Simulation summary

PET-MAD-S 1.6 (machine-learned potential) run on Pb3Se2Te in No. 10, neutral V_Se (site 3 of 3), 24-atom cell, from the pure elements finished: E_form = 2.5 eV
DFT (LDA) run on CdHgTe2 in No. 6, Al_Hg (site 1 of 3), 1 in 6 (remark: doubtful: it includes the strain energy of another functional's geometry) finished: substitutional energy = 0.1 eV
MS-PBEl run on In2Ga3P4As in No. 8, (010) surface plane, 4.0 Å film finished: electron affinity = 3.5 eV
r²SCAN+D3(BJ) run on K2MgC2O6 in No. 166, B_C, 1 in 8 finished: total spin magnetic moment of the cell = 1 μ_B, max. atomic spin moment m_s = 0.208 μ_B